Calculated properties

With transition-state theory on rev-vdW-DF2//r2SCAN+rVV10 (no better than guessing on published processes), we obtain for the initial uptake of tricarbonyl(trimethylenemethane)ruthenium after the inhibitor butanal (100 Pa; a layer with a one-molecule gap in each cell wherever it stays) on clean Ru(0001) surface versus an a-TiO2 surface with 4.1 OH groups per nm² (at 10 Pa precursor) (remark: this method missed its lab check on sticking probabilities; first steps on ideal surfaces, not a film's selectivity; one patch of a glass that a learned potential made; this approach missed its lab check on selectivity; uptake on Ru(0001) is rough; uptake on TiO2 is rough) a log10 of the ratio of the uptake rate on Ru(0001) to that on TiO2 at 150 °C of 5.6 and a log10 of the ratio of the uptake rate on Ru(0001) to that on TiO2 at 250 °C of 5.4.